Simulation summary

[DFT-PBEsol] Ba2HfPtO6 (space group Fm-3m): Poisson's ratio (Hill average) = 0.267, longitudinal speed of sound in a polycrystal = 5.823 km/s, transverse speed of sound in a polycrystal = 3.284 km/s, elastic Debye temperature = 457.1 K
[r2SCAN+SOC] CuPtCd4 (space group P4/mmm): density of states within about 0.4 eV of the Fermi level = 0.379 states/eV per atom
[DFT-HSE06] HfTa3Nb2C3 (space group P3m1) (remark: doubtful): density of states within about 0.2 eV of the Fermi level = 0.363 states/eV per atom
[HISS] ZnHgS2 (space group Pmn21): theoretical band gap = 2.01 eV
[DFT-PBEsol] CaScSe2 (space group P4/mmm), using the CaYSe2 cell parameters: density of states within about 0.2 eV of the Fermi level = 0.464 states/eV per atom, mean Fermi velocity = 5.139 10⁵ m/s, Drude plasma energy (mean over directions) = 3.898 eV, Drude plasma energy (in the basal plane) = 3.932 eV, Drude plasma energy (along c) = 3.828 eV, resistivity times mean free path, ρλ (mean over directions) = 18.09 10⁻¹⁶ Ω m²
[DFT-PBEsol] Sr2ScO3H (space group I4mm) (remark: doubtful): electron effective mass = 2.11 electron masses
[optB88-vdW] AuCuGa2Te4 (space group I-42m) (remark: doubtful: the pseudopotential, basis or grid may have caused an error; without LO-TO splitting): highest zone-center phonon = 225 cm⁻¹
[DFT-r2SCAN] Tl2PbI4 (space group C2/m): formation energy = -0.88 eV per atom
[DFT-HSE06] K2PdO3 (space group C2/m): theoretical smallest direct gap = 2.269 eV
[DFT-HSE06] TaRuNiCu (space group I-4m2): theoretical band gap = 0.00 eV
[HSE12] CaRu2S2O4 (space group C2) (remark: doubtful): magnetic moment = 0.00 μB per atom
[PET-OMat-S (machine-learned potential)] Sr3SSe2 (space group Immm): lowest optical phonon at the zone centre (negative if imaginary) = 85.93 cm⁻¹, mean lattice thermal conductivity at 300 K = 6.149 W/(m K), mean lattice thermal conductivity at 300 K with a single isotope of each element = 6.252 W/(m K)
[DFT-HSE06] La2GaFeO6 (space group R-3) (remark: not the ground state): density = 6.951 g/cm³, mean distance to the nearest neighbour = 2.064 Å, lattice constant a = 5.559 Å, lattice constant c = 13.37 Å, mean distance from the Fe site to its 6 nearest neighbours = 2.004 Å
[DFT-r2SCAN] Cs2AgAs (space group Cmcm), +4.5% (001) biaxial strain: static dielectric constant = 12.4
[DFT (LDA)] Be2ZnAs2 (space group P3m1): density of states within about 0.2 eV of the Fermi level = 0.155 states/eV per atom
[PET-OMAD-S (machine-learned potential)] LaY3Sb2Se2 (space group Pm) (remark: without LO-TO splitting): highest zone-center phonon = 188 cm⁻¹
[GAM] ZnPbSn2P3Sb (space group P1), +1% biaxial strain in the (100) plane, other dimensions held: energy relative to the unstrained cell = 1.406 meV/atom, mean in-plane stress, positive in tension = 0.835 GPa
[DFT-HSE06] Li5Cu (space group P4/mmm): formation energy = 0.01 eV per atom
[PET-MAD-S 1.6 (machine-learned potential)] Ti2CSi MAX phase, +1.5% (0001) biaxial strain (remark: without LO-TO splitting): highest zone-center phonon = 585 cm⁻¹
[SG4] BaAs (space group P-6m2): lowest optical phonon at the zone centre (negative if imaginary) = 81.87 cm⁻¹
[PET-OMAD-S (machine-learned potential)] NbAuAl (space group I4mm): lowest optical phonon at the zone centre (negative if imaginary) = 105.8 cm⁻¹
[DFT-PBEsol] PbSn4SeTe4 (space group I4/mmm): formation energy = -0.33 eV per atom
[evGW@r2SCAN] Tl2ZrBr5I (space group I4mm): theoretical band gap = 4.99 eV
[DFT-r2SCAN] GdRu2 (space group Fd-3m) (remark: not the ground state; doubtful; without LO-TO splitting): highest zone-center phonon = 246 cm⁻¹
[DFT-r2SCAN] GaAlB2P4 (space group Amm2): formation energy = -0.31 eV per atom
[rVV10] PSeCl (space group P21/m): mean distance from the P site to its 6 nearest neighbours = 2.632 Å
[DFT-HSE06] PtAlF6 (space group C2/m): theoretical band gap = 0.00 eV
[EAM (force field)] TaNi2Cu (space group I-4m2): elastic constant C44 = 93.99 GPa, Poisson's ratio (Hill average) = 0.334
[HSEsol] YbNi4Au (space group F-43m): magnetic moment = 0.38 μB per atom
[DFT-r2SCAN] Ca3CoC4 (space group C2/m), +1% biaxial strain in the (100) plane (remark: without LO-TO splitting): highest zone-center phonon = 1642 cm⁻¹
[SOGGA] Mg2LaAs2 (space group P-3m1): lowest optical phonon at the zone centre (negative if imaginary) = 120.1 cm⁻¹
[r2SCAN+D3(BJ)] HfTeSe (space group C2/m), -1.5% biaxial strain in the (100) plane: volume = 27.6 Å³ per atom